boron arsenide (BAs), nanosheet; DFT (PBEsol); mean in-plane Young's modulus of the sheet 118.2 N/m
tin(IV) sulfide (SnS2), nanosheet; DFT (PBE); mean in-plane Young's modulus of the sheet 65.41 N/m
Sc2Te3, sheet; MACE-MPA-0 (machine-learned potential); mean in-plane Young's modulus of the sheet 63.22 N/m
ZrSSe, nanosheet; GFN1-xTB (tight binding); mean in-plane Young's modulus of the sheet 44.98 N/m
indium monotelluride (InTe), nanosheet; PET-OMat-S (machine-learned potential); mean in-plane Young's modulus of the sheet 15.51 N/m
MoS2, sheet; Stillinger-Weber (force field); mean in-plane Young's modulus of the sheet 97.67 N/m
InBCO, nanosheet; DFT (PBEsol); mean in-plane Young's modulus of the sheet 180.9 N/m
titanium diselenide (TiSe2), nanosheet; DFT (PBEsol); mean in-plane Young's modulus of the sheet 70.19 N/m
NaGaSSe, nanosheet; PET-MAD-S 1.6 (machine-learned potential); mean in-plane Young's modulus of the sheet 18.62 N/m
antimony triselenide (Sb2Se3), nanosheet; optB88-vdW; mean in-plane Young's modulus of the sheet 65.25 N/m
ordered In0.5Ga0.5Se, nanosheet; DFT (LDA); mean in-plane Young's modulus of the sheet 59.80 N/m
MoSSe, nanosheet; DFT (LDA); mean in-plane Young's modulus of the sheet 126.4 N/m
ordered GaSe0.5S0.5, nanosheet; DFT (PBEsol); mean in-plane Young's modulus of the sheet 75.99 N/m
molybdenum tungsten sulfide (MoW2S6), nanosheet; DFT (PBEsol); mean in-plane Young's modulus of the sheet 143.2 N/m
ordered In0.5Ga0.5Te, nanosheet; DFT (PBE); mean in-plane Young's modulus of the sheet 45.51 N/m
bismuth (Bi), nanosheet; DFT (PBEsol); mean in-plane Young's modulus of the sheet 26.26 N/m